DFT results

## orthorhombic Ga4Te3S (Cmmm)
PBEsol results
remark: doubtful: the gap is so narrow that the bands may be crossed or inverted
computed band gap: 0.02 eV

## InSb3Te6, sheet
PBE results
computed band gap: 0.31 eV

## cubic Mo2C (Fd-3m), on the lattice of Ti2C
PBE results
computed band gap: 0.00 eV
experiment: unstrained Mo2C (hexagonal, L'3 type, P63/mmc): band gap 0 eV (a metal, no gap)

## rhombohedral ScInGa2O6 (R3)
HSE06 results
computed band gap: 4.16 eV

## orthorhombic RbAuSe (Cmcm)
PBE0@PBE results
computed band gap: 3.32 eV

## Ga4TeSeS2, 2D slab
PBE+D3(BJ) results
computed band gap: 1.53 eV

## tetragonal ZrO2
GW (G0W0 from PBEsol) results
computed band gap: 5.64 eV
experiment: band gap 5.8 eV (tetragonal)

## tetragonal Sr2TiSnO6 (P4/mmm)
r2SCAN results
computed band gap: 2.34 eV

## orthorhombic CaPbZr2O6 (Amm2), at 4 GPa
HSE06@PBE results
computed band gap: 4.28 eV

## cinnabar (HgS) (P3221)
HSE06 results
computed band gap: 1.82 eV
experiment: band gap 2.1 eV (red HgS)

## monoclinic GeSi3C4 (Cm)
AM05 results
computed band gap: 2.17 eV

## tetragonal SrZr3O6 (P4/mmm), on the lattice of SrTi3O6
HSE06 results
computed band gap: 0.00 eV